Calculated properties

a-InGaZnO4, O atom (bonded to 1 In, 1 Ga and 2 Zn; 3.63 Å from the defect) at an O vacancy (charge 0; the missing O was bonded to 1 In, 1 Ga and 1 Zn; nearest metals Ga at 1.7 Å, Zn at 1.8 Å, In at 2.4 Å, Zn at 3.2 Å and In at 3.4 Å) by HSE06 on r2SCAN geometries (remark: such values missed their lab check; a learned potential made the glass) -> NQCC C_Q for ¹⁷O -2.87 MHz